DFT results

K2GeTe4 (space group P21/c); r2SCAN+rVV10; Wulff shape elongation 1.4; particle flatness (Wulff model) 1.583; largest {hkl} Wulff area fraction 37 %; mean surface energy of the equilibrium morphology 0.24 J/m²; formation energy at a particle size of 5 nm -0.578 eV per atom; equilibrium morphology sphericity 0.86
tetragonal GdFe₅Si₃ (space group P4/mmm, No. 123); r2SCAN+rVV10; Wulff shape elongation 1; particle flatness (Wulff model) 1.15; largest {hkl} Wulff area fraction 25 %; mean surface energy of the equilibrium morphology 2.049 J/m²; formation energy at a particle size of 5 nm -0.164 eV per atom; equilibrium morphology sphericity 0.97
Sc4SbTe3 (space group I4/mmm); r2SCAN meta-GGA; Wulff shape elongation 1; particle flatness (Wulff model) 1.134; largest {hkl} Wulff area fraction 64 %; mean surface energy of the equilibrium morphology 0.44 J/m²; formation energy at a particle size of 5 nm -1.151 eV per atom
δ-HfN; r2SCAN meta-GGA; Wulff shape elongation 1; particle flatness (Wulff model) 1; largest {hkl} Wulff area fraction 67 %; mean surface energy of the equilibrium morphology 1.776 J/m²; formation energy at a particle size of 5 nm -1.703 eV per atom; equilibrium morphology sphericity 0.87